Calculated properties

Formula	Symmetry	System	Theory	Remark	Result
TaCo3Al2	P4/mmm	-	MACE-MPA-0 (machine-learned potential)	without LO-TO splitting	ω<sub>max</sub>(Γ) 341 cm^-1
C2Cl4N3P	Cmcm	at 2 GPa	SevenNet-l3i5+D3(BJ) (machine-learned potential)	-	average volume per atom 17.5 Å^3/atom